{"compound": "amorphous In-Ga-Zn oxide (In:Ga:Zn = 5:1:3)", "system": "In atom (bonded to 6 O at 2.13 to 2.39 Å), defect-free, quenched sample 2", "method": "HSE06 on r2SCAN geometries", "remark": "such values missed their lab check, which had only other elements; a learned potential made the glass", "quadrupole coupling constant C_Q of ¹¹⁵In [MHz]": -147}